Calculated properties

crystal, system, functional, remark, result
fcc Ir(111)/rocksalt TiN(001)/fcc Ir(111) heterostructure with a TiN thickness of 4 atomic planes, "written from the bottom layer up, lattice-matched with 16:11:16 surface cells, strains up to 2.4%, close-packed rows misoriented by 4° at the lower interface and 4° at the upper, upper lead in the same crystal orientation as the lower", r2SCAN + Landauer transport, this method missed its lab check on sharp joins of pure metals; an idealized interface; a lower structure may exist, specific resistance 2.62 fΩ m²; mean electron reflection probability 83.3 %; Landauer conductance per area 0.3175 ×10¹⁵ S/m²
reaction step Ta(CH3O)(NH3)(ad) → Ta(CH3OH)(NH2)(ad) over ε-TaN(10-11) with nitrogen termination, -, harmonic transition-state theory on RPBE//rev-vdW-DF2, -, log10 of the forward rate constant in s⁻¹ (200 °C) 0.2; log10 of the forward rate constant in s⁻¹ (300 °C) 2.2; log10 of the forward rate constant in s⁻¹ (400 °C) 3.7; log10 of the backward rate constant in s⁻¹ (300 °C) 9.5
"Si(100)-(2×1), with one H on each dimer atom", "Cl atom (in Cl2HMoO; bonded to Mo; one of 2 alike) of reacted MoO2Cl2 (split into Cl2HMoO (with H from the slab, on Si) and O (on Si)), coverage 0.85 per nm²", PBEsol ΔSCF on r2SCAN+rVV10 geometries, "not checked against measurements; other products may be lower; less sure, as electrons probably drifted into a level that the hole pulls down", core-level Cl 2p3/2 binding-energy shift (relative to Cl bonded to Mo in gaseous MoO2Cl2) -2.85 eV
a-In–Ga–Zn–O with cation ratio In:Ga:Zn = 1:1:2, "O atom (neighbours Ga at 1.87 Å (which has 4 O), In at 2.06 Å (5 O), In at 2.18 Å (4 O); 2.77 Å from the defect) at an O vacancy (charge +1; the missing O was bonded to 3 In and 1 Zn; nearest metals In at 2.0 Å, Zn at 2.0 Å, In at 2.4 Å, In at 2.8 Å and Zn at 3.7 Å)", LAK on r2SCAN geometries, not checked against measurements; a learned potential made the glass; this form is never the stable one in HSE06, isotropic ¹⁷O hyperfine coupling -106 MHz; principal ¹⁷O hyperfine value (smallest in size) -95.0 MHz; principal ¹⁷O hyperfine value (middle in size) -95.0 MHz; principal ¹⁷O hyperfine value (largest in size) -129 MHz